{"formula": "Bi on Se's site in free-standing monolayer 2H-WSe2", "xc": "DFT-HSE06", "remark": "such sites, shapes and spins missed their lab check", "distance from the Bi atom to its nearest neighbour, W (charge -1) [Å]": 2.83, "Bader charge of the Bi atom (charge -1) [e]": 0.06}
{"formula": "ZnInGaO4", "sg": "R3m", "case": "Sb on Ga's site, ordered model, neutral", "xc": "r²SCAN + T-matrix", "remark": "not checked against measurements; the real, disordered material conducts heat much less well; rough, as an atom is too loosely held to be harmonic", "resonant phonon-scattering frequency [THz]": 0.94}
{"formula": "Mo", "sg": "Im-3m", "case": "Pd on Mo's site at the 1/2⟨111⟩ screw dislocation, Burgers vector 1/2⟨111⟩, line along ⟨111⟩, one defect per 8.1 Å of line", "xc": "r²SCAN on PBEsol geometries", "remark": "this method missed its lab check in other metals", "binding energy to the dislocation (positive if they attract) [eV]": 1.01}
{"formula": "B2 AlRu", "sg": "Pm-3m", "xc": "RPBE//rev-vdW-DF2", "remark": "not checked against measurements", "harmonic free energy of formation at 200 °C [eV/atom]": -0.620, "harmonic free energy of formation at 300 °C [eV/atom]": -0.617, "harmonic free energy of formation at 400 °C [eV/atom]": -0.614}
{"formula": "CHCC adsorbed on the N termination of epsilon-TaN(10-11)", "xc": "rev-vdW-DF2", "shortest bond from adsorbate C to surface Ta [Å]": 2.11, "longest C-C bond length within the adsorbate [Å]": 1.33, "C-H bond length within the adsorbate [Å]": 1.09}
{"formula": "gas-phase reaction MoO2Br2 + Si(CH3)(OSiH3)3 → MoO2(CH3)Br + SiBr(OSiH3)3", "case": "second reactant: a molecular model of a methyl; surface modeled: a low-k organosilicate", "xc": "transition-state theory with Eckart tunneling on PW6B95-D3(BJ)//ωB97X-D3(BJ) (ωB97X-V for some structures)", "remark": "not checked against measurements; another of the model's groups binds in the highest saddle, which may lie too low", "log10 of the rate constant in cm³ molecule⁻¹ s⁻¹ (100 °C, high-pressure limit)": -40.1, "log10 of the rate constant in cm³ molecule⁻¹ s⁻¹ (200 °C, high-pressure limit)": -35.2, "log10 of the rate constant in cm³ molecule⁻¹ s⁻¹ (300 °C, high-pressure limit)": -31.9, "log10 of the rate constant in cm³ molecule⁻¹ s⁻¹ (400 °C, high-pressure limit)": -29.6}
{"formula": "monoclinic P21/c HfO2 with 3.12% cation-site Be doping and 1.56% of O sites vacant for charge compensation", "case": "clamped to the polar phase's (001) plane at +2% biaxial strain, in its own lowest orientation, one quasi-random Hf31BeO63 cell", "xc": "r²SCAN+rVV10", "volume per cation site [Å³]": 34.41, "mean in-plane stress (positive if tensile) [GPa]": 0.8}
{"formula": "freestanding (100)-oriented film of θ-phase Al2O3 (C2/m, 4 cation layers thick)", "case": "indexed on a 11.8 × 2.9 × 5.6 Å cell, bare", "xc": "PBEsol on r²SCAN+rVV10 geometries", "remark": "not checked against measurements", "surface energy (mean of both faces) [J/m²]": 0.73, "energy relative to the bulk α (corundum, R-3c) phase [meV per cation]": 279.5, "energy of the crystal that it was cut from relative to the bulk α (corundum, R-3c) phase [meV per cation]": 94.7, "magnitude of the difference between its faces' vacuum levels [eV]": 0.00}